Compound	Symmetry	Method	Remark	Result
PbPaF6 (lead protactinium fluoride)	Fm-3m, no. 225	r2SCAN meta-GGA	-	electron density of states mass 3.7 m_e; effective density of conduction states at 300 K 1.8e+20 per cm³; distance to the next conduction band of its spin 0.00 eV; distance to the conduction bottom of the other spin 0.31 eV; hole density of states mass 30 m_e; effective density of valence states at 300 K 4.2e+21 per cm³
GdCd3	P63/mmc	r2SCAN meta-GGA	-	field gradient Vzz (Gd) 5.81 ×10²¹ V/m²; field gradient's asymmetry (Gd) 0.00; quadrupole coupling size (Gd) 179 MHz; highest NQR line (Gd) 89.3 MHz; field gradient Vzz (Cd) 5.83 ×10²¹ V/m²; field gradient's asymmetry (Cd) 0.93
MgSc5Se8 (magnesium scandium selenide)	F-43m, no. 216	r2SCAN+rVV10	-	mean Bader charge (Mg) 1.65 e; mean Bader charge (Sc) 1.78 e; mean Bader charge (Se) -1.32 e
Hf2Rh5Ge	Pbam	r2SCAN meta-GGA	-	permittivity at 633 nm (ε1) 15; permittivity at 633 nm (ε2) 26
Ti6Ir5Zn intermetallic	C2/m, no. 12	r2SCAN meta-GGA	metallic, and in good metals electrons carry most of the heat	bulk over shear modulus 2.87; longitudinal sound speed 5.12 km/s; transverse sound speed 2.50 km/s; mean sound speed 2.80 km/s; Debye temperature 339 K; minimum lattice thermal conductivity 0.93 W/(m K)
La2Pt6Sb (lanthanum platinum antimonide)	C2/m, no. 12	r2SCAN meta-GGA	metallic, and in good metals electrons carry most of the heat	bulk over shear modulus 3.40; longitudinal sound speed 3.80 km/s; transverse sound speed 1.75 km/s; mean sound speed 1.97 km/s; Debye temperature 216 K; minimum lattice thermal conductivity 0.55 W/(m K)
SrBi2F11 (strontium bismuth fluoride)	Ibam, no. 72	r2SCAN meta-GGA	-	mean Bader charge (Sr) 1.78 e; mean Bader charge (Bi) 2.84 e; mean Bader charge (F) -0.68 e
KLaPdO3	C2/m	r2SCAN meta-GGA	-	elastic constant (C44) 25.2 GPa; elastic constant (C55) 29.0 GPa; elastic constant (C66) 56.4 GPa; elastic constant (C15) 13.7 GPa; elastic constant (C25) 4.4 GPa; elastic constant (C35) -0.2 GPa
Pd3VS4 (palladium vanadium sulfide)	P-43m, no. 215	r2SCAN meta-GGA	-	electrons per atom (filled shells, Pd 4d) 9.0; band centre from the Fermi level (filled shells, Pd 4d) -3.10 eV; electrons per atom (filled shells, V 3d) 4.0; band centre from the Fermi level (filled shells, V 3d) -2.89 eV; electrons per atom (filled shells, S 3p) 4.4; band centre from the Fermi level (filled shells, S 3p) -4.35 eV
Tl2US3 (thallium uranium sulfide)	P2_1/m, no. 11	r2SCAN+rVV10	-	electron mass (along b) 3.5 m_e; electron mass (at 2° from [101]) 4.6 m_e
C10H10N8Ni	P-1, no. 2	r2SCAN+rVV10 shifted to the HSE06 gap	-	refractive index at 589 nm (at 39° from a) 1.67; refractive index at 589 nm (at 53° from b) 1.89; refractive index at 589 nm (at 16° from c) 2.05
Hf3VC2As2	P3m1, no. 156	r2SCAN meta-GGA	metallic, and in good metals electrons carry most of the heat	bulk over shear modulus 1.52; longitudinal sound speed 5.46 km/s; transverse sound speed 3.23 km/s; mean sound speed 3.58 km/s; Debye temperature 434 K; minimum lattice thermal conductivity 1.1 W/(m K)
La5In intermetallic	P-62m, no. 189	r2SCAN meta-GGA	-	colour CIELAB (L*) 87; colour CIELAB (a*) -2; colour CIELAB (b*) 1; colour CIELAB (C*) 2
RbAuO (rubidium gold oxide)	I4/mmm, no. 139	r2SCAN meta-GGA	-	field gradient Vzz (Rb) 5.89 ×10²¹ V/m²; field gradient's asymmetry (Rb) 0.79; quadrupole coupling size (Rb) 19.0 MHz; highest NQR line (Rb) 10.4 MHz; field gradient Vzz (O) -11.7 ×10²¹ V/m²; field gradient's asymmetry (O) 0.28
ScHfPd2 intermetallic	P4/mmm, no. 123	r2SCAN meta-GGA	-	elastic constant (C11) 192 GPa; elastic constant (C12) 108 GPa; elastic constant (C13) 125 GPa; elastic constant (C33) 169 GPa; elastic constant (C44) 46.2 GPa; elastic constant (C66) 27.2 GPa
Ba5Au2O2	C2/m	r2SCAN+rVV10	-	states at the Fermi level per eV per atom of its element (Ba 5d) 0.58; states at the Fermi level per eV per atom of its element (Au 5d) 0.025; states at the Fermi level per eV per atom of its element (O 2p) 0.051
LiPbSeI	R3m, no. 160	r2SCAN+rVV10 shifted to the HSE06 gap	-	calculated onset above band gap 0.37 eV; onset of direct absorption at 10 per μm 3.14 eV; direct absorption at 589 nm 0.00 per μm; efficiency of an ideal solar cell 0.5 μm thick by direct absorption 9.9 %
K3Ce(PO4)2	P2_1/m, no. 11	HSE06 hybrid DFT	-	calculated least direct gap 4.86 eV
SrNiPdSn2 intermetallic	I-4m2, no. 119	r2SCAN meta-GGA	-	mean Bader charge (Sr) 1.43 e; mean Bader charge (Ni) -0.40 e; mean Bader charge (Pd) -0.82 e; mean Bader charge (Sn) -0.10 e
CsSnI2Cl	Cm, no. 8	r2SCAN+rVV10 shifted to the HSE06 gap	-	refractive index at 589 nm (along c) 2.30; refractive index at 589 nm (along a) 3.16; refractive index at 589 nm (along b) 3.19
Sr2Y4Sb3N2	I4/mmm	r2SCAN+rVV10	metallic, and in good metals electrons carry most of the heat	bulk over shear modulus 1.56; longitudinal sound speed 4.87 km/s; transverse sound speed 2.86 km/s; mean sound speed 3.17 km/s; Debye temperature 319 K; minimum lattice thermal conductivity 0.67 W/(m K)
NiSn4 intermetallic	P4/mmm, no. 123	r2SCAN meta-GGA	-	unscreened plasma energy of free electrons 7.02 eV; least unscreened plasma energy over polarisations 6.83 eV; lowest plasmon 14.02 eV; plasmonic quality −ε1/ε2 at 633 nm 0.81; sunlight absorbed by an opaque piece 26 %; daylight through a 10 nm film 18 %
HgNpSnCl6 (mercury neptunium tin chloride)	P312, no. 149	r2SCAN+rVV10	-	magnetisation 0.11 T
Ru3S8 (ruthenium sulfide)	R-3, no. 148	r2SCAN meta-GGA	-	states at the Fermi level per eV per atom of its element (Ru 4d) 0.80; states at the Fermi level per eV per atom of its element (S 3p) 0.34